Compound & Space group & System & Theory & Remark & Result \\
\hline
ferrous pyrophosphate & C2/m & Ge on the P site (Ge$_\text{P}$), 1 out of 6 & PBEsol+SOC & - & total spin magnetic moment of the cell 24.99 μ_B; maximum spin magnetic moment on a single atom 3.726 μ_B; maximum magnitude of the site-projected orbital moment 0.132 μ_B \\
defect chalcopyrite cadmium thioaluminate & I-4 & neutral Al vacancy (V$_\text{Al}$) (site 1 of 2), calculated in a cell of 35 atoms & DFT (PBEsol) & - & total spin magnetic moment of the cell 0.999 μ_B; maximum spin magnetic moment on a single atom 0.123 μ_B \\
ordered Hf$_{0.5}$Zr$_{0.25}$Ti$_{0.25}$O$_2$ & Pm & neutral Hf vacancy (V$_\text{Hf}$) (site 1 of 2), calculated in a cell of 24 atoms & vdW-DF2 & - & total spin magnetic moment of the cell 4 μ_B; maximum spin magnetic moment on a single atom 0.860 μ_B \\
K$_4$Ag$_2$SbBi & Amm2 & neutral Sb vacancy (V$_\text{Sb}$), calculated in a cell of 32 atoms & HLE16 & doubtful & total spin magnetic moment of the cell 0.998 μ_B \\
CdBa$_2$PoO$_6$ & Fm-3m & As on the Po site (As$_\text{Po}$), 1 out of 4 & DFT (PBEsol) & - & total spin magnetic moment of the cell 1.074 μ_B; maximum spin magnetic moment on a single atom 0.155 μ_B \\
Al$_4$Ga$_4$N$_7$P & Cm & neutral Ga vacancy (V$_\text{Ga}$) (site 2 of 4), calculated in a cell of 32 atoms & DFT-LDA & doubtful: the moment doesn't fit the electron count, so bands are partly filled on this k-mesh & total spin magnetic moment of the cell 1.863 μ_B; maximum spin magnetic moment on a single atom 0.358 μ_B \\
InK$_3$Br$_4$ & I4/mmm & neutral Br vacancy (V$_\text{Br}$) (next to 1 In and 5 K), calculated in a cell of 32 atoms & r2SCAN+D3(BJ)-ATM & - & total spin magnetic moment of the cell 1 μ_B; maximum spin magnetic moment on a single atom 0.259 μ_B \\
BaSbAsO$_6$ & P312 & neutral interstitial H atom (H$_\text{i}$), calculated in a cell of 27 atoms & DFT (r2SCAN) & - & total spin magnetic moment of the cell 1 μ_B; maximum spin magnetic moment on a single atom 0.200 μ_B \\
Li2SiTeO6 & R3 & neutral Li vacancy (6-fold site), 70-atom cell & DFT (r2SCAN) & - & total spin magnetic moment of the cell 1 μ_B; maximum spin magnetic moment on a single atom 0.092 μ_B \\
Cd2InAl3O8 & Cm & Ag substituting for Cd (site 2 of 2), 1 in 4 & DFT (PBEsol) & - & total spin magnetic moment of the cell 1 μ_B; maximum spin magnetic moment on a single atom 0.286 μ_B \\
MgLi$_2$Br$_4$ & Cmmm & Au on the Mg site (Au$_\text{Mg}$), 1 out of 8 & r2SCAN+D3(BJ)-ATM & - & total spin magnetic moment of the cell 1 μ_B; maximum spin magnetic moment on a single atom 0.400 μ_B \\
PdTiSi & Pnma & Mn on the Ti site (Mn$_\text{Ti}$), doped with 12.5% manganese & DFT (PBEsol) & - & total spin magnetic moment of the cell 2.954 μ_B; maximum spin magnetic moment on a single atom 3.136 μ_B \\
Mg3Cd2HgS6 & Cm & neutral Mg vacancy (site 1 of 3), 36-atom cell & optB88-vdW & doubtful: the moment doesn't fit the electron count, so bands are partly filled on this k-mesh & total spin magnetic moment of the cell 1.867 μ_B; maximum spin magnetic moment on a single atom 0.306 μ_B \\
Ag3SbF12 & P-1 & O substituting for F (site 2 of 6), 1 in 24 & DFT (PBEsol) & - & total spin magnetic moment of the cell 1 μ_B; maximum spin magnetic moment on a single atom 0.464 μ_B \\
Zr2TiGeO8 & Cmm2 & P substituting for O (site 1 of 4), 1 in 16 & DFT (r2SCAN) & - & total spin magnetic moment of the cell 0.999 μ_B; maximum spin magnetic moment on a single atom 0.400 μ_B \\
SrRhCoO6 & P312 & neutral O vacancy, 27-atom cell & HSE12s & - & total spin magnetic moment of the cell 6 μ_B; maximum spin magnetic moment on a single atom 1.236 μ_B \\
2H-ScCuO2 & P63/mmc & Mo substituting for Sc, 1 in 8 & optB88-vdW & - & total spin magnetic moment of the cell 3 μ_B; maximum spin magnetic moment on a single atom 2.296 μ_B \\
Al$_3$Ga$_2$N$_2$P$_3$ & P1 & neutral Ga vacancy (V$_\text{Ga}$) (next to 3 N and 1 P), calculated in a cell of 30 atoms & DFT (r2SCAN) & doubtful: the moment doesn't fit the electron count, so bands are partly filled on this k-mesh & total spin magnetic moment of the cell 1.828 μ_B; maximum spin magnetic moment on a single atom 0.337 μ_B \\
In$_3$SeF$_7$ & - & O on the F site (O$_\text{F}$) (site 1 of 3) in a sheet, 1 out of 21 & DFT (PBEsol) & - & total spin magnetic moment of the cell 1 μ_B; maximum spin magnetic moment on a single atom 0.183 μ_B \\
AlNiScO$_4$ & Imma & neutral Sc vacancy (V$_\text{Sc}$), calculated in a cell of 28 atoms & DFT (r2SCAN) & not the ground state; doubtful & total spin magnetic moment of the cell 10.96 μ_B; maximum spin magnetic moment on a single atom 1.878 μ_B \\
Bi$_2$Ba$_5$O$_2$ & P4/mmm & Se on the Bi site (Se$_\text{Bi}$) (12-fold site), 1 out of 8 & DFT (r2SCAN) & doubtful: the moment doesn't fit the electron count, so bands are partly filled on this k-mesh & total spin magnetic moment of the cell 0.750 μ_B; maximum spin magnetic moment on a single atom 0.021 μ_B \\
Zn$_5$Hg$_2$S$_6$Te & R3m & Br on the S site (Br$_\text{S}$) (site 2 of 6), 1 out of 18 & DFT (r2SCAN) & doubtful: the moment doesn't fit the electron count, so bands are partly filled on this k-mesh & total spin magnetic moment of the cell 0.556 μ_B; maximum spin magnetic moment on a single atom 0.033 μ_B \\
SnCu$_2$Cl$_6$ & R3 & Cd on the Cu site (Cd$_\text{Cu}$) (site 2 of 2), 1 out of 8 & DFT-LDA & doubtful: the moment doesn't fit the electron count, so bands are partly filled on this k-mesh & total spin magnetic moment of the cell 0.751 μ_B; maximum spin magnetic moment on a single atom 0.123 μ_B \\
ordered Sc$_{0.625}$Al$_{0.375}$N & P2/m & Hg on the Al site (Hg$_\text{Al}$) (site 1 of 2), 1 out of 6 & hybrid DFT (HSE06) & doubtful & total spin magnetic moment of the cell 0.500 μ_B; maximum spin magnetic moment on a single atom 0.110 μ_B \\
zircon-type gadolinium vanadate & - & Cd on the Gd site (Cd$_\text{Gd}$), 1 out of 6 & DFT (PBEsol) & - & total spin magnetic moment of the cell 34 μ_B; maximum spin magnetic moment on a single atom 6.802 μ_B \\
Ba2CaFeO6 & Fm-3m & neutral Ba vacancy, 30-atom cell & DFT (r2SCAN) & doubtful & total spin magnetic moment of the cell 14 μ_B \\
stannite-type CZTSe & - & vanadium on the Cu site, 1 out of 8 & r2SCAN+D3(BJ)-ATM & doubtful: the moment doesn't fit the electron count, so bands are partly filled on this k-mesh & total spin magnetic moment of the cell 2.886 μ_B; maximum spin magnetic moment on a single atom 2.341 μ_B \\
wurtzite beryllium oxide & P6$_3$mc & Ge on the O site (Ge$_\text{O}$), 1 out of 24 & LAK & - & total spin magnetic moment of the cell 2 μ_B; maximum spin magnetic moment on a single atom 0.793 μ_B \\
FeTl$_3$Cl$_5$ & Fmmm & Cd on the Tl site (Cd$_\text{Tl}$) (9-fold site), 1 out of 12 & DFT (r2SCAN) & - & total spin magnetic moment of the cell 15 μ_B; maximum spin magnetic moment on a single atom 3.392 μ_B \\
V$_3$Ba$_2$O$_9$ & P2$_1$ & Ti on the vanadium site (Ti$_\text{V}$) (site 3 of 3), 1 out of 6 & TASK & - & total spin magnetic moment of the cell 1 μ_B; maximum spin magnetic moment on a single atom 1.091 μ_B \\
Mo$_3$Ni$_2$O$_8$ & P6$_3$mc & Bi on the Ni site (Bi$_\text{Ni}$) (6-fold site), 1 out of 4 & DFT (PBEsol) & - & total spin magnetic moment of the cell 5 μ_B \\
K$_3$F$_2$Br & Immm & S on the Br site (S$_\text{Br}$), 1 out of 5 & DFT (r2SCAN) & - & total spin magnetic moment of the cell 1 μ_B; maximum spin magnetic moment on a single atom 0.861 μ_B \\